DFT results

With B3LYP-D4/C-PCM with no outer waters, we obtain for the aqueous species Ni(HS)(H2O)5⁺ (octahedral, triplet; ligand, in any protonation state: sulfide) a bond length from Ni to HS of 2.379 Å, a shortest Ni–OH2 bond length of 2.113 Å and a maximum Ni–O(water) bond length of 2.144 Å.